Simulation summary

compound & symmetry & system & functional & remark & lattice thermal conductivity at 200 K [W/(m K)] & lattice thermal conductivity at 400 K [W/(m K)] & lattice thermal conductivity at 600 K [W/(m K)] \\
\hline
zinc-blende GaAs & F-43m & H on As's site, neutral, H relaxed off the site, like an interstitial beside a vacancy, 1e20 defects/cm³ & r2SCAN + T-matrix and Boltzmann transport & this method missed its lab check; rough, as an atom is too loosely held to be harmonic & 15.6 & 10.6 & 8.16 \\